First-principles data

* baddeleyite-type HfO₂, complex formed by an In substitutional on Hf and a Ta substitutional on Hf, charge +1, spin 1/2, about C1 symmetry, nucleus: Hf with 7 O at 2.03 to 2.20 Å, 2.14 Å from the atom with the most spin: HSE06 (remark: the isotropic part lacks core polarization) smallest-magnitude principal value of the ¹⁷⁷Hf hyperfine tensor -17.4 MHz, principal component of A(¹⁷⁷Hf) with the second-largest magnitude -18.6 MHz, ¹⁷⁷Hf principal hyperfine coupling constant (largest in magnitude) -20.3 MHz